Computed values

r2SCAN meta-GGA gives ZnSiTeO6 (#163) a Zn root mean square displacement (1D RMSD) at 0 K of 0.044 Å, a Si root mean square displacement (1D RMSD) at 0 K of 0.040 Å, a Te root mean square displacement (1D RMSD) at 0 K of 0.028 Å and an O root mean square displacement (1D RMSD) at 0 K of 0.050 Å.
r2SCAN meta-GGA predicts that BaCu(TeO3)2 (C2/c) has a Ba root mean square displacement (1D RMSD) at 0 K of 0.042 Å, a Cu root mean square displacement (1D RMSD) at 0 K of 0.045 Å, a Te root mean square displacement (1D RMSD) at 0 K of 0.039 Å and an O root mean square displacement (1D RMSD) at 0 K of 0.067 Å.
r²SCAN+rVV10 predicts that K4Y3SbSe8 (#166) has a K root mean square displacement (1D RMSD) at 0 K of 0.061 Å, an Y root mean square displacement (1D RMSD) at 0 K of 0.041 Å, a Sb root mean square displacement (1D RMSD) at 0 K of 0.041 Å and a Se root mean square displacement (1D RMSD) at 0 K of 0.044 Å.
r²SCAN+U gives InCrO3 (Pnma) an In root mean square displacement (1D RMSD) at 0 K of 0.034 Å, a Cr root mean square displacement (1D RMSD) at 0 K of 0.035 Å and an O root mean square displacement (1D RMSD) at 0 K of 0.054 Å.
r²SCAN+U gives Mg2TaVO6 (#146) a Mg root mean square displacement (1D RMSD) at 0 K of 0.050 Å, a Ta root mean square displacement (1D RMSD) at 0 K of 0.027 Å, a V root mean square displacement (1D RMSD) at 0 K of 0.037 Å and an O root mean square displacement (1D RMSD) at 0 K of 0.053 Å.
r2SCAN meta-GGA predicts that ScNbCo2Bi2 (#31) has a Sc root mean square displacement (1D RMSD) at 0 K of 0.044 Å, a Nb root mean square displacement (1D RMSD) at 0 K of 0.034 Å, a Co root mean square displacement (1D RMSD) at 0 K of 0.039 Å and a Bi root mean square displacement (1D RMSD) at 0 K of 0.029 Å.
r2SCAN meta-GGA predicts that NaLa2OsO6 (P21/c) has a Na root mean square displacement (1D RMSD) at 0 K of 0.056 Å, a La root mean square displacement (1D RMSD) at 0 K of 0.034 Å, an Os root mean square displacement (1D RMSD) at 0 K of 0.027 Å and an O root mean square displacement (1D RMSD) at 0 K of 0.058 Å.
r2SCAN meta-GGA predicts that Cu2ZnF8 (#14) has a Cu root mean square displacement (1D RMSD) at 0 K of 0.043 Å, a Zn root mean square displacement (1D RMSD) at 0 K of 0.045 Å and a F root mean square displacement (1D RMSD) at 0 K of 0.068 Å.